Calculated properties

According to r2SCAN+U, GaCrF6 (space group R32) has a magnetic moment per atom of 0.00 μ_B/atom.